gas-phase dissociative ionization e⁻ + RhMeF2 → RhF2⁺ + CH3 + 2 e⁻ by PBE0-D3(BJ)//ωB97X-D3(BJ) (remark: not checked against measurements) → thermochemical threshold energy at 0 K 12.51 eV
gas-phase dissociation GeCl3(NHMe)⁺ → GeCl2(NHMe) + Cl⁺ by ωB97M-V//ωB97X-D3(BJ) (remark: not checked against measurements) → dissociation energy at 0 K 7.77 eV
one Co atom on free-standing monolayer 1H-WS2 with one S vacancy in the upper face, at the transition state for passing through by r2SCAN+rVV10 → height above the sheet's mid-plane -0.14 Å, Bader charge of Co 0.14 e, Hirshfeld moment of Co 0.62 μB, net spin moment 1 μB, shortest Co-W distance 2.19 Å, shortest Co-S distance 2.25 Å
gaseous SiCl2(SMe)⁺, cation of: dichloro(methanethiolato)silicon by ωB97M-V//ωB97X-D3(BJ) → ground-state spin multiplicity 1
Nb (Im-3m, No. 229), Ga replacing Nb at the peak of the γ-surface path for a 1/2[1-11] displacement on (110) by r²SCAN → Bader charge of Ga (on the site nearest the fault plane) -0.86 e, distance from Ga to its nearest atom (on the site nearest the fault plane) 2.791 Å, Bader charge of Ga (far from the fault) -0.86 e, distance from Ga to its nearest atom (far from the fault) 2.869 Å, relaxation volume (far from the fault) -3.2 Å³
the reaction W(CO)5* → W(CO)4* + CO* on W(110) by harmonic transition-state theory on RPBE//rev-vdW-DF2 → log10 of the forward rate constant in s⁻¹ (200 °C) 12.0, log10 of the forward rate constant in s⁻¹ (300 °C) 12.1, log10 of the forward rate constant in s⁻¹ (400 °C) 12.2, log10 of the backward rate constant in s⁻¹ (300 °C, per site at unit coverages) 11.3
the reaction SiHBr2* → SiBr2* + H* on Si-terminated tetragonal WSi2(112) by rev-vdW-DF2 (remark: this method missed its lab check) → activation barrier from the adsorbed reactant 0.50 eV
regular Hf-O bond near the interface of amorphous HfO2 on monolayer WS2, 2.2 Å into the amorphous HfO2 from interface 1, total charge 0, reaction: Hf-O + H2 → Hf-H + H-O by r2SCAN+rVV10 + transition-state theory with a kT/h prefactor (remark: one path at one site in one model; not checked against measurements) → log10 of the zero-point-corrected forward rate per second (at 125 °C) 6.0, log10 of the zero-point-corrected forward rate per second (at 400 °C) 9.1
layer of Al adatoms on the (0001) surface of Co, 0.85 nm² cell by rev-vdW-DF2 (remark: not checked against measurements; lies above a mixture of thinner and denser layers in rev-vdW-DF2) → mean formation energy per adsorbate (4.7 per nm², against Al(s)) -0.55 eV, mean formation energy per adsorbate (7.1 per nm², against Al(s)) -0.68 eV, mean formation energy per adsorbate (16.5 per nm², against Al(s)) -0.51 eV
a-InGaZnO (In:Ga:Zn = 1:3:6), O atom (neighbours Zn at 1.89 Å (which has 4 O), Zn at 1.96 Å (4 O), In at 2.05 Å (6 O)), defect-free, quenched sample 4 by r2SCAN ΔSCF (remark: not checked against measurements; a learned potential made the glass) → core-level O 1s binding-energy shift (relative to its element's mean in the defect-free film) -0.58 eV
surface step NH3* + F* → NH2* + HF* on the (111) face of rhodium by optB88-vdW//rev-vdW-DF2 (remark: not checked against measurements) → reaction energy (each species adsorbed separately) 0.39 eV
gaseous SiH3(CH2Ph), name: (benzyl)silane by PBE0-D3(BJ)//ωB97X-D3(BJ) (remark: not checked against measurements) → vertical ionization energy 8.53 eV, adiabatic ionization energy 8.22 eV
zincite (ZnO), Zn-site Sc, charge +1, atom: O with 1 Sc at 2.00 Å and 3 Zn at 2.02 Å, 2.0 Å from the defect by HSE06 ΔSCF on r2SCAN geometries (remark: such values missed their lab check) → core-level O 1s binding-energy shift (relative to the perfect crystal) 0.75 eV
5-layer stack of WS2 in AbA BcB CbC BaB AcA stacking, sites lettered from the bottom, anions in capitals by optB86b-vdW (remark: not checked against measurements) → valence band maximum relative to the vacuum above -5.416 eV, conduction band minimum relative to the vacuum above -4.332 eV
reaction Ru(EtCp)2(g) + 2 CH3OH(g) + 15 O2(g) → Ru(s) + 16 CO2(g) + 13 H2(g) by rev-vdW-DF2 (remark: this method missed its lab check, putting depositions too far uphill) → electronic reaction energy -57.50 eV, reaction free energy with each gas at 1 bar (200 °C) -65.29 eV, reaction free energy with each gas at 1 bar (300 °C) -66.50 eV, reaction free energy with each gas at 1 bar (400 °C) -67.75 eV
hydrogenated amorphous silicon carbide (a-SiC:H, 42 at.% H, Si40C44H60 cell), one triplet O2 molecule, at one cell's lowest site, centred 2.24 Å from the nearest atom of the undisturbed glass, closest contact O to H 2.42 Å by r2SCAN+rVV10 (remark: not checked against measurements; the glass is a bond-switching model; the search can miss sites where the gas takes an electron or reacts) → solution energy (from the free gas, negative if bound) -0.14 eV, zero-point correction to the solution energy 0.03 eV
amorphous SiO2, reaction Si-O + HF → Si-F + H-O of one molecule with one Si-O bond, at one 1.65 Å bond picked for a low product, with the attacked Si bonded to 4 O, and the leaving O to 2 Si at an angle of 157° to the bond, in the product by r2SCAN+rVV10 (remark: a learned potential made the glass) → Bader charge of the attacked Si 3.28 e, Bader charge of the leaving O -1.48 e, Bader charge of the molecule's F -0.85 e, Bader charge of the transferred H 0.67 e
amorphous In-Ga-Zn oxide (In:Ga:Zn = 2:2:1), O atom (bonded to 2 In, 1 Ga and 1 Zn; 3.96 Å from the defect) at interstitial H (charge -1; as H on metal; nearest metals In at 1.7 Å, Ga at 2.5 Å, Ga at 2.6 Å, Zn at 3.2 Å and Ga at 3.3 Å) by r²SCAN (remark: such values missed their lab check; a learned potential made the glass; usually not the lowest form at this charge; includes a lasting rearrangement of the glass) → quadrupole coupling C_Q of ¹⁷O -2.70 MHz, field-gradient asymmetry η 0.63
amorphous gallium-zinc oxide (1:2 Ga:Zn), Zn atom (bonded to 4 O; 2.36 Å from the defect) at interstitial H (charge -1; as a hydroxyl; nearest metals Zn at 2.4 Å, Ga at 2.5 Å, Zn at 2.5 Å, Zn at 2.5 Å and Ga at 3.0 Å) by r²SCAN (remark: not checked against measurements; a learned potential made the glass; metals trap two of the electrons, and in HSE06 such forms are almost never as stable as charge +1; without the cell's charged background, about 0.2 eV higher per unit of positive charge; with the core hole its sign may differ) → initial-state Zn 1s binding-energy shift (relative to its element's mean in the defect-free film) -0.20 eV, initial-state Zn 1s binding-energy shift (relative to the same atom without the defect) 0.17 eV
gas-phase ion-pair formation e⁻ + PH2(NEt2) → PH(NEt2)⁺ + H⁻ + e⁻ by B2GP-PLYP-D3(BJ)//ωB97X-D3(BJ) (remark: not checked against measurements) → thermochemical threshold energy at 0 K 8.93 eV
the third transition state in the aqueous cleavage of the Ge-N bond of Ge(OH)3-NH2 (a cluster model of the oxidised surface of a nitride of Ge) by OH⁻, 3 further explicit waters, etchant at 1 mol/L, associative path; at this point: H transfer by B3LYP-D4/C-PCM → Ge-N distance (bond to the leaving group) 2.117 Å, magnitude of the imaginary frequency 880 cm-1
clean silicon (001) surface with a 2×1 reconstruction, reaction Ge2H6(g) → Ge2H5* + H* (dissociative adsorption) at neighbouring atoms of two dimers in one row (bare Si and bare Si), 2.36 nm² cell by transition-state theory on r2SCAN+rVV10 (remark: this method missed its lab check on barriers) → log10 of the rate of crossing the barrier in s⁻¹ (from the gas at 1 Torr, per free site, 600 °C) 3.8, log10 of the rate of crossing the barrier in s⁻¹ (from the gas at 1 Torr, per free site, 800 °C) 3.3, log10 of the rate of crossing the barrier in s⁻¹ (from the gas at 1 Torr, per free site, 1000 °C) 3.0, log10 of the rate constant of crossing the barrier in s⁻¹ (from the adsorbed state, 400 °C) 10.8, log10 of the rate constant of crossing the barrier in s⁻¹ (from the adsorbed state, 600 °C) 11.0, log10 of the rate constant of crossing the barrier in s⁻¹ (from the adsorbed state, 800 °C) 11.1
AlN (P6_3mc, No. 186), ordered alloy with Sc substituting for 1 of 6 Al atoms, wurtzite structure, neutral Al5ScN6 cell of symmetry P31m, in tension along [0001], other stresses relaxed by r²SCAN → transverse strain (perpendicular to the load and to [2-1-10], at 1% tensile strain) -0.2 %, transverse strain (perpendicular to the load and to [2-1-10], at 2.5% tensile strain) -0.6 %, transverse strain (perpendicular to the load and to [2-1-10], at 5% tensile strain) -1.0 %, transverse strain (perpendicular to the load and to [2-1-10], at 7.5% tensile strain) -1.4 %, transverse strain (perpendicular to the load and to [2-1-10], at 10% tensile strain) -1.7 %, transverse strain (perpendicular to the load and to [2-1-10], at 12.5% tensile strain) -2.0 %
Pt2In3 (P-3m1, No. 164), r2SCAN structure by LAK → product ρλ of resistivity and mean free path (constant mean free path, along a) 16.2 ×10⁻¹⁶ Ω m², product ρλ of resistivity and mean free path (constant mean free path, along c) 30.9 ×10⁻¹⁶ Ω m², product ρλ of resistivity and mean free path (constant mean free path, from the conductivity's mean over directions) 19.2 ×10⁻¹⁶ Ω m²
the reaction SiICH2CHCH2* → CH2CHCH2* + SiI* on Si-terminated IrSi(011) (axes b < a < c) by optB88-vdW//rev-vdW-DF2 (remark: not checked against measurements; an adsorbate has partly split) → reaction energy (each species adsorbed separately) 0.18 eV
low-density non-crystalline InGaZnO4 (mass density 5.53 g/cm³), In atom (bonded to 5 O; 3.47 Å from the defect) at interstitial H (charge -1; as H on metal; nearest metals Ga at 1.6 Å, Zn at 2.0 Å, Ga at 2.6 Å, Zn at 3.1 Å and In at 3.2 Å) by LAK on r2SCAN geometries (remark: such values missed their lab check, which had only other elements; a learned potential made the glass; usually not the lowest form at this charge) → quadrupole coupling C_Q of ¹¹⁵In -208 MHz
free-standing brookite TiO2(001) slab with 2 cation layers, indexed on a 9.2 × 5.4 × 5.1 Å cell, bare by HSE06 on r2SCAN+rVV10 geometries (remark: not checked against measurements; the film left that phase as it relaxed, and what it became depends on the search; these methods wrongly put other TiO2 phases below rutile) → energy relative to the bulk rutile (P42/mnm) phase 349.1 meV per cation
a-InGaZnO (In:Ga:Zn = 2:3:1), Ga atom (with a share of the trapped electrons; neighbours O at 1.86, 1.91 and 1.92 Å; nearest metal Ga at 2.40 Å; 3.16 Å from the defect) at interstitial H (charge -1; as a hydroxyl; nearest metals Zn at 2.5 Å, Ga at 2.5 Å, Ga at 2.6 Å, Ga at 2.8 Å and Ga at 3.2 Å) by LAK ΔSCF on r2SCAN geometries (remark: not checked against measurements; a learned potential made the glass; metals trap two of the electrons, and in HSE06 such forms are almost never as stable as charge +1; without the cell's charged background, about 0.2 eV higher per unit of positive charge) → core-level Ga 2p binding-energy shift (relative to its element's mean in the defect-free film) -0.86 eV
NiAl (Pm-3m, No. 221), unsupported 3.04-nm-thick nanosheet with (110) faces, made, 15 atomic layers, with 8.6 N atoms/nm² adsorbed in an ordered layer on the top face, 300 K, current along [001], by projection on atomic spheres by r²SCAN (remark: the adsorbed layer is unstable against desorbing as molecules) → share of the ballistic conductance (layer 12 from the top, Al/Ni) 6.5 %, share of the ballistic conductance (layer 13 from the top, Al/Ni) 7.0 %, share of the ballistic conductance (layer 14 from the top, Al/Ni) 7.1 %, share of the ballistic conductance (layer 15 from the top, Al/Ni) 7.7 %
clean TiN(100), tricarbonyl(1,3-cyclohexadiene)ruthenium adsorbed on a full inhibitor layer of butanal (bound by butanal → C4H7O* + ½ H2; 5.6 per nm²), 1.78 nm² cell, gas at 10 Pa by transition-state theory on r2SCAN+rVV10 (remark: not checked against measurements; its electronic state is in doubt; with estimated vibrations) → log10 of the equilibrium fractional coverage by the intact molecule, ignoring reactions (250 °C) -8.7
a-HfO2 (6.7 OH/nm²), dimethylbis(methylcyclopentadienyl)hafnium adsorbed on a full inhibitor layer of bis(dimethylamino)dimethylsilane (bound by SiMe2(NMe2)2 + H* → SiC4H12N* + C2H7N; 1.7 per nm²), 1.19 nm² cell by r2SCAN+rVV10 (remark: crowded by its periodic images; one patch of a glass that a learned potential made) → shortest distance from the molecule's C to an inhibitor's H 2.64 Å, height of the precursor's Hf above the undisturbed layer's top heavy atom 1.5 Å, net Bader charge of the adsorbed molecule -0.01 e
Σ41 (338)[1-10] symmetric tilt grain boundary in bcc Ta by GGA-PBEsol (remark: not checked against measurements; may depend on the cell's size) → work of separation 4.80 J/m²